With OFR2, we obtain for a neutral interstitial Cu atom in Si₄C [Imm2] (30-atom cell, C-rich) (remark: doubtful: it includes the strain energy of another functional's geometry) a formation energy of 1.7 eV.

With BEEF-vdW, we obtain for a Br dopant on a Se site in Y₈BiTe₄Se₃ [R3̄m] (1 in 6) (remark: doubtful: it includes the strain energy of another functional's geometry) a substitution energy of 1.5 eV.

Calculations on the (10-10) surface of Sr2NiCu [P63/mmc] (3.6 Å film) with r²SCAN+rVV10 yield a work function of 3.2 eV.

With HSE06, we obtain for a (112̄0)-oriented surface of HfZrO (hafnium zirconium oxide) [P3m1] (8.1 Å film) (remark: doubtful: it includes the strain energy of another functional's geometry) a surface energy of 2.0 J/m².

With r2SCAN, we obtain for a (100)-oriented surface of YZnNiGe₂ (yttrium zinc nickel germanide) [I4̄m2] (4.0 Å film) a mean distance to the nearest neighbour of 2.509 Å, a distance between the film's outermost nuclei of 3.394 Å and a shortest distance between two atoms of 2.353 Å.

Calculations on a neutral Nb-on-Ta antisite in Ti3Ta2NbRu6 [I4/mmm] (24-atom cell) with r2SCAN yield a mean outward shift of the defect site's first shell of neighbours of 0.011 Å and a largest shift of a host atom of 0.013 Å.

With HISS, we obtain for a (001)-oriented surface of LiBeN (lithium beryllium nitride) [P2₁/c] (9.4 Å film) a theoretical band gap of 3.1 eV.

Calculations on a (110)-oriented surface of tetragonal molybdenum(IV) oxide (6.5 Å film) with r2SCAN yield a theoretical band gap of 0.0 eV.

Calculations on Li₂TlAsSe₂S₂ [Fmm2] with PBEsol yield a density of 4.694 g/cm³, a mean distance to the nearest neighbour of 2.430 Å, a lattice constant a of 9.369 Å, a lattice constant b of 9.712 Å, a lattice constant c of 8.012 Å and a mean distance from S to its nearest neighbour of 2.190 Å.

Calculations on the (100) surface of Sc3Zn7Ga2 [C2/m] (12.7 Å film) with PBEsol yield a surface energy of 1.2 J/m².

Calculations on Li2TlAsSeS3 [Cm] with SevenNet-0 (machine-learned potential) (remark: doubtful: it relaxed to a cell whose proportions differ from the given one's by over 8%) yield a volume of 24 Å³ per atom.

With r²SCAN+SOC, we obtain for a (100)-oriented surface of Zr₂TiN (zirconium titanium nitride) [Immm] (9.9 Å film) (remark: doubtful: it includes the strain energy of another functional's geometry) a surface energy of 2.3 J/m².

Calculations on a (112̄0)-oriented surface of Cu-Al compound Cu₃Al [P3m1] (4.0 Å film) with HISS yield a theoretical band gap of 0.0 eV.

Calculations on Mg5PbGe6O18 [C2/c] (far pair) with PBEsol yield a theoretical widest gap near the Fermi level of 1.662 eV and a theoretical gap between filled and empty levels of 1.662 eV.

Calculations on a Cl dopant on a S site (site 1 of 5) in NaPS₃ [P2₁/m] (1 in 24) with r²SCAN+rVV10 yield a net spin moment of the cell of 1 μB and a largest spin moment on one atom of 0.211 μB.

With LDA, we obtain for a Ta dopant on a Ti site (next to 6 Ge, 4 Si, 2 Ti and 2 W) in Ti₃WGe₄Si₄ [P2] (1 in 6) (remark: doubtful: it includes the strain energy of another functional's geometry) a substitution energy of 0.8 eV.

Calculations on Ga substituting for V in VPt3 [Pm-3m] (1 in 8) with mBEEF yield a density of states within about 0.4 eV of the Fermi level of 0.795 states/eV per atom, a spin polarisation near the Fermi level of 50.57 %, a net spin moment of the cell of 9.623 μB and a largest spin moment on one atom of 1.847 μB.

With WC, we obtain for a (001)-oriented surface of Fe₁₃Si₂ (iron silicide) [C2/m] (14.0 Å film) a net magnetic moment of 2.0 μB per atom.

Calculations on a Hg dopant on a Zn site in La-Pd-Zn compound LaPdZn [Pnma] (1 in 8) with r2SCAN yield a lattice constant a of 7.182 Å, a lattice constant b of 4.489 Å, a lattice constant c of 8.111 Å, a mean distance from the doped site to its 4 nearest neighbours of 2.864 Å and a change in volume per atom of 1.449 %.

Calculations on ZrSn₂Se₆ (zirconium tin selenide) [P3̄1c] with SG4 yield a theoretical band gap of 0.0 eV.

With PET-OMat-S (machine-learned potential), we obtain for MgZn₇S₄Se₄ [P3m1] a bulk modulus of 60 GPa.

With MS-B86bl, we obtain for a (112̄0)-oriented surface of InAl₂PSb₂ [P3m1] (6.4 Å film) an electron affinity of 4.6 eV.

Calculations on La6GaSb2 [P-62m] with SevenNet-l3i5 (machine-learned potential) yield a shear modulus (Hill average) of 13.76 GPa, a Young's modulus (Hill average) of 38.22 GPa, an elastic constant C11 of 74.14 GPa, an elastic constant C12 of 50.60 GPa, an elastic constant C13 of 48.08 GPa and an elastic constant C33 of 72.03 GPa.

Calculations on a free-standing 2D crystal of Ni₅SiSe₂ [I4/mmm] (2 layers) with HSE06+D3(BJ) yield a theoretical band gap of 0.0 eV.